Simulation summary

BaPdH6 (space group R-3m) | DFT-HSE06 | calculated least direct gap 2.98 eV
Rb₂HfF₆ (space group R3̄) | PBE0 | calculated band gap 9.17 eV
O3-NaScO₂ (space group R3̄m) | PBE0 | calculated band gap 6.62 eV
KLaTc₂O₆ (space group P6₃/mmc) | DFT-r2SCAN | volume 12.6 Å³ per atom
Ac₂Pt₃Si (space group P6/mmm) | DFT-PBEsol | calculated band gap 0.00 eV
MnFeF6 (space group C2/c) | DFT-r2SCAN | energy of formation -2.69 eV per atom
ZrSBr (space group Pmmn) | DFT-r2SCAN | density 4.40 g/cm³ | energy above competing phases -3 meV/atom | cohesive energy 5.09 eV/atom | states at Fermi level 0.36 per eV per atom
Co₃Mn₃W₂O₁₂ (space group P1) | r2SCAN+U (remark: the magnetic order is undecided) | net moment 0.60 μB per atom
MnFe₂Co (space group Fm3̄m) | DFT-r2SCAN | density 7.76 g/cm³ | cohesive energy 4.28 eV/atom | states at Fermi level 0.93 per eV per atom
RhPtZn₂ (space group Fm3̄m) | DFT-PBE | volume 14.1 Å³ per atom
Si₃P₂H₆ (space group I2₁3) | DFT-r2SCAN | energy of formation -0.06 eV per atom
Ca₂ZnMn₃N₄ (space group P3m1) | r2SCAN+rVV10 | volume 12.4 Å³ per atom